{"formula": "monoclinic Hf2Sn2S3Se5", "sg": "Pm", "case": "bismuth replacing selenium (Bi_Se) (site 2 of 5), on 1 of 10 sublattice sites", "xc": "r2SCAN+D3(BJ)", "remark": "doubtful", "substitution energy [eV]": 1.51}
{"formula": "iron vanadate-II", "case": "molybdenum replacing vanadium (Mo_V), on 1 of 6 sublattice sites", "xc": "DFT (PBE)", "remark": "not the ground state; doubtful", "substitution energy [eV]": 0.51}
{"formula": "LuTaO4", "sg": "P2/c", "case": "Sc substituting for Lu, 1 in 4", "xc": "DFT (PBEsol)", "remark": "doubtful: it includes the strain energy of another functional's geometry", "substitution energy [eV]": 0.20}
{"formula": "perovskite Ti3AlC", "case": "lanthanum replacing titanium (La_Ti), on 1 of 24 sublattice sites", "xc": "PET-OMat-S (machine-learned potential)", "substitution energy [eV]": 3.24}
{"formula": "trigonal Y2Sc3GaN6", "sg": "P3m1", "case": "barium replacing yttrium (Ba_Y) (site 2 of 2), on 1 of 8 sublattice sites", "xc": "DFT (PBEsol)", "remark": "doubtful", "substitution energy [eV]": 6.20}
{"formula": "alpha-gold monoselenide", "case": "bromine replacing selenium (Br_Se) (site 1 of 2), on 1 of 12 sublattice sites", "xc": "DFT-LDA", "remark": "doubtful: it includes the strain energy of another functional's geometry", "substitution energy [eV]": 0.15}
{"formula": "orthorhombic ZnHgSSe", "sg": "Pmm2", "case": "copper replacing mercury (Cu_Hg), on 1 of 8 sublattice sites", "xc": "r2SCAN meta-GGA", "substitution energy [eV]": 0.29}
{"formula": "ScBi2FeO6", "sg": "R3", "case": "Al substituting for Fe, 1 in 4", "xc": "DFT (PBEsol)", "remark": "not the ground state", "substitution energy [eV]": -4.64}
{"formula": "hexagonal CaHgGeSb2", "sg": "P-6m2", "case": "sodium replacing calcium (Na_Ca), on 1 of 6 sublattice sites", "xc": "DFT (PBEsol)", "substitution energy [eV]": 1.18}
{"formula": "monoclinic Ge3Si", "sg": "P2/m", "case": "arsenic replacing germanium (As_Ge) (next to 3 Ge and 1 Si), on 1 of 24 sublattice sites", "xc": "DFT (PBE)", "substitution energy [eV]": 0.39}
{"formula": "tetragonal manganese sulfide", "sg": "I-4m2", "case": "gallium replacing manganese (Ga_Mn), on 1 of 16 sublattice sites", "xc": "r2SCAN meta-GGA", "substitution energy [eV]": 1.82}
{"formula": "cubic Laves phase HfW2", "case": "vanadium replacing hafnium, on 1 of 8 sublattice sites", "xc": "PET-OMAD-S (machine-learned potential)", "substitution energy [eV]": 1.70}
{"formula": "trigonal HfTi2N3", "sg": "P-3m1", "case": "zirconium replacing titanium (Zr_Ti), on 1 of 8 sublattice sites", "xc": "DFT (PBEsol)", "substitution energy [eV]": 0.18}
{"formula": "fcc nickel", "case": "gold at a substitutional site (Au_Ni), on 1 of 27 sublattice sites", "xc": "DFT-LDA", "substitution energy [eV]": 0.69}
{"formula": "body-centered cubic tantalum", "case": "tin at a substitutional site (Sn_Ta), on 1 of 32 sublattice sites", "xc": "DFT (PBE)", "substitution energy [eV]": 0.05}
{"formula": "cubic Li2Sr", "sg": "Fd-3m", "case": "sodium replacing strontium (Na_Sr), on 1 of 16 sublattice sites", "xc": "PET-OMAD-S (machine-learned potential)", "substitution energy [eV]": 0.10}
{"formula": "trigonal Mg2ZnO3", "sg": "P-3m1", "case": "antimony replacing zinc (Sb_Zn), on 1 of 6 sublattice sites", "xc": "vdW-DF-C09", "remark": "doubtful: it includes the strain energy of another functional's geometry", "substitution energy [eV]": 4.20}
{"formula": "cubic Sn3PbSe4", "sg": "Pm-3m", "case": "indium replacing tin (In_Sn), on 1 of 12 sublattice sites", "xc": "DFT-LDA", "remark": "doubtful: it includes the strain energy of another functional's geometry", "substitution energy [eV]": 0.17}
{"formula": "cubic Mo6IrPt", "sg": "Pm-3", "case": "silver replacing platinum (Ag_Pt), on 1 of 4 sublattice sites", "xc": "r2SCAN meta-GGA", "remark": "doubtful: it includes the strain energy of another functional's geometry", "substitution energy [eV]": 2.11}
{"formula": "SnHfGe2", "sg": "R3m", "case": "In substituting for Hf, 1 in 7", "xc": "DFT (PBE)", "substitution energy [eV]": -0.21}
{"formula": "Ga3As2Sb", "sg": "P3m1", "case": "Si substituting for Sb (site 2 of 2), 1 in 6", "xc": "DFT (PBE)", "substitution energy [eV]": 0.47}
{"formula": "rhombohedral Al2CS", "sg": "R3m", "case": "nitrogen replacing carbon (N_C), on 1 of 7 sublattice sites", "xc": "DFT (PBEsol)", "substitution energy [eV]": -1.99}
{"formula": "monoclinic Ga4Al2P5N", "sg": "C2", "case": "zinc replacing aluminum (Zn_Al), on 1 of 6 sublattice sites", "xc": "rev-vdW-DF2", "remark": "doubtful: it includes the strain energy of another functional's geometry", "substitution energy [eV]": 1.75}
{"formula": "orthorhombic IrPtCu2Al8", "sg": "C222", "case": "tin replacing aluminum (Sn_Al) (next to 11 Al, 2 Cu and 2 Ir), on 1 of 24 sublattice sites", "xc": "DFT (PBEsol)", "remark": "doubtful: it includes the strain energy of another functional's geometry", "substitution energy [eV]": 0.75}
{"formula": "monoclinic Ge3Si3N8", "sg": "C2", "case": "carbon replacing nitrogen (C_N) (site 2 of 4), on 1 of 16 sublattice sites", "xc": "DFT (PBE)", "remark": "doubtful: it includes the strain energy of another functional's geometry", "substitution energy [eV]": 2.55}
{"formula": "CGeSi14", "sg": "P-42m", "case": "P substituting for Si (site 4 of 5), 1 in 28", "xc": "DFT (PBE)", "remark": "doubtful", "substitution energy [eV]": 0.23}
{"formula": "epsilon-ZrH2", "sg": "I4/mmm", "case": "O substituting for H, 1 in 32", "xc": "DFT (PBEsol)", "substitution energy [eV]": -3.58}
{"formula": "orthorhombic titanium monosilicide", "sg": "Cmmm", "case": "scandium replacing titanium (Sc_Ti), on 1 of 16 sublattice sites", "xc": "DFT (PBEsol)", "substitution energy [eV]": 0.27}
{"formula": "monoclinic hafnium trialuminide", "sg": "C2/m", "case": "silicon replacing aluminum (Si_Al) (site 1 of 3), on 1 of 24 sublattice sites", "xc": "DFT-LDA", "remark": "doubtful: it includes the strain energy of another functional's geometry", "substitution energy [eV]": -0.01}
{"formula": "Mg3NH3", "sg": "Pm-3m", "case": "Cd substituting for Mg, 1 in 12", "xc": "DFT (PBEsol)", "substitution energy [eV]": 2.18}
{"formula": "hexagonal TaMoS2Se2", "sg": "P-6m2", "case": "arsenic replacing selenium (As_Se), on 1 of 8 sublattice sites", "xc": "r2SCAN meta-GGA", "remark": "doubtful: it includes the strain energy of another functional's geometry", "substitution energy [eV]": 1.72}
{"formula": "trigonal Al3P2As", "sg": "P3m1", "case": "germanium replacing aluminum (Ge_Al) (next to 4 P), on 1 of 12 sublattice sites", "xc": "DFT (PBEsol)", "substitution energy [eV]": 1.70}